First-principles data

* YCuS2 (Pnma): r2SCAN DOS effective mass md* for holes 1.302 m0, VB1–VB2 splitting at the VBM 0.09 eV
* Li2PbO2 (P-3m1, trigonal): PBE DOS effective mass md* for holes 2.291 m0, VB1–VB2 splitting at the VBM 1.07 eV